{"compound": "OH–Si(111) with one OH on every atop site", "system": "band of the antisymmetric C-H stretch of CH3 bonded to Si (6 modes per cell) at the reacting site after the step O-H* + SiMe3(NMe2) → O-SiMe3* + HNMe2, 1.2 nm² cell", "method": "rev-vdW-DF2", "remark": "an idealized termination; the product may have lower forms", "harmonic wavenumber (intensity-weighted mean) [cm-1]": 3008}
{"compound": "2H-WSe2", "system": "substitutional phosphorus on the selenium site complexed with substitutional oxygen on the selenium site (PSe–OSe), 2H polytype, at the measured lattice, charge 0, C1 symmetry, local vibrational mode: the highest of 7", "method": "r²SCAN", "isotope shift of the harmonic wavenumber (¹⁸O in place of ¹⁶O at the defect's O) [cm-1]": -28.1}
{"compound": "TaSi2", "space_group": "No. 180", "system": "solute Bi atoms, rich limits set by the pure elements or spontaneous vacancies, ignoring other compounds", "method": "RPBE on r2SCAN geometries", "remark": "the same calculation in r2SCAN missed its lab check", "equilibrium activation energy of diffusion by Si vacancies, from its most stable site (Ta-rich) [eV]": 1.61, "equilibrium activation energy of diffusion by Si vacancies, from its most stable site (Si-rich) [eV]": 2.28}
{"compound": "Cu", "space_group": "Fm-3m", "system": "cleavage through a sheet of In on Cu sites in the (111) plane, 9.04 In per nm² or 1 per 2 primitive cells of the plane, neutral cell, cut between atomic planes 2.06 Å apart, with In on the relaxed surface after cleaving", "method": "r²SCAN", "Bader charge of In [e]": 0.24, "shortest In-In distance [Å]": 2.527, "height of In above the outermost host atom [Å]": 0.82}
{"compound": "a-InZnO (In:Zn = 2:1)", "system": "In atom (bonded to 5 O at 2.07 to 2.20 Å), defect-free, quenched sample 5", "method": "r2SCAN with semicore states", "remark": "such values missed their lab check, which had only other elements; a learned potential made the glass", "quadrupole coupling C_Q of ¹¹⁵In [MHz]": 191}
{"compound": "GeS2 in the amorphous state", "system": "reaction S-S + H2O → S-OH + H-S of one molecule with one S-S bond, at one 2.06 Å bond picked for a low transition state, with the attacked S bonded to 1 S and 1 Ge, and the leaving S to 1 S and 1 Ge at an angle of 106° to the bond, before the molecule comes", "method": "r2SCAN+rVV10", "remark": "a learned potential made the glass", "Bader charge of the attacked S [e]": -0.31, "Bader charge of the leaving S [e]": -0.32}
{"compound": "O vacancy with added 2 H near the interface of SiO2 on Si(001) (model 3)", "system": "5.6 Å into the amorphous SiO2 from interface 1", "method": "HSE06", "remark": "one site in one model; includes a wider rearrangement of the stack; the passivant doesn't stay bonded at the defect; its depth differs with its charge; not checked against measurements", "binding energy (positive if bound) relative to 2 free H atoms (charge +2 before and after) [eV]": 3.52}
{"compound": "N2H4 adsorbed at aminated monoclinic HfO2(001) (bridging NH2: 3.8 nm⁻², bridging OH: 3.8 nm⁻²)", "system": "coverage 0.95 per nm², intact", "method": "HSE06-D3//r2SCAN+rVV10", "remark": "not checked against measurements; the surface is metastable, as it has a lower form", "adsorption energy (negative if bound) [eV]": -1.14}